Be5 Pt1 (F-43m), -3.6% biaxial strain in (001), no Poisson relaxation / MS0 / strain energy per atom: 37.24 meV per atom / mean in-plane stress σ∥ (positive = tensile): -20.51 GPa
FrLi3S2 (P-3m1), +2% biaxial strain in the (10-10) plane / DFT (LDA) / theoretical band gap: 2.30 eV
Na1 O6 Pb1 Sc1 Ti1 (R3) / DFT-PBEsol / B0: 136 GPa
O2 S1 Y2 (P-3m1), lattice fixed to that of Bi2O2S / DFT (r2SCAN) / average nearest-neighbour interatomic distance: 2.435 Å / average of the 4 shortest interatomic distances from the Y site: 2.344 Å
Ag1 Rh1 Sr2 (P4/mmm) / TM (remark: doubtful) / DOS within ~0.2 eV of EF: 0.291 states/eV per atom
Hf1 Li2 Na2 Te4 (C222) / GW (G0W0@r2SCAN) / theoretical smallest direct gap: 4.828 eV
Ta2V3CN4 (P3m1) / DFT (r2SCAN) / phonon contribution to the basal-plane electrical resistivity at room temperature: 28.65 μΩ-cm / ρc (phonon-limited, 300 K): 337.3 μΩ-cm / λep: 0.312 / electron MFP at room temperature: 5.296 nm
KRbRuO2Cl4 (I-4m2) / DFT (r2SCAN) / volume per atom: 24.8 Å^3/atom
Co1 Hf2 V3 (R-3m), uniaxially strained by -1% along [11-20] / hybrid DFT (HSE06) / DOS within ~0.2 eV of EF: 0.288 states/eV per atom / strain energy per atom: 0.781 meV per atom / σ (uniaxial, tension positive): -1.595 GPa
ordered Cd0.4Zn0.6O (I-4m2) / hybrid DFT (HSE06) / theoretical band gap: 1.59 eV; vs experiment: Cd0.4Zn0.6O (alloy, wurtzite, P63mc): optical gap = 2.95 eV (direct, electrodeposited polycrystalline film, optical transmission)
Ga4 Mg1 O10 Pb3 (P1) / DFT (r2SCAN) / B0: 64 GPa
As1 Ga3 In1 P3 (R3m), biaxial ε∥ = -0.5%, (0001) plane / DFT (r2SCAN) / strain energy per atom: 0.600 meV per atom / mean in-plane stress σ∥ (positive = tensile): -0.873 GPa